Computed values

LaTaO4 in Pbca, orthorhombic, +2.4% biaxial strain parallel to (001)
functional: rev-vdW-DF2
theoretical smallest direct gap: 2.978 eV

Ca2B2SiO7 in P-421m, -2% uniaxial strain along [100]
functional: PBEsol
energy relative to the unstrained cell: 3.289 meV/atom
uniaxial stress, positive in tension: -5.168 GPa

CoPt6Mn5 in Cmmm
functional: PET-OMat-S (machine-learned potential)
bulk modulus: 147 GPa

wolframite NiWO4, +2% (010) biaxial strain, out-of-plane dimension fixed
functional: r2SCAN
onset of strong absorption (10 per μm): 3.122 eV
reflectance at 589 nm: 22.48 %
refractive index at 589 nm: 2.803
extinction coefficient at 589 nm: 0.050
refractive index at 193 nm: 1.633
extinction coefficient at 193 nm: 1.155